{"formula": "Hf3Co2Li3", "sg": "P-62m", "xc": "MS-B86bl", "formation energy [eV/atom]": -0.02}
{"formula": "V₃S₂Te₄", "sg": "P3m1", "case": "FM", "xc": "HSE06", "net magnetic moment [μB/atom]": 0.37}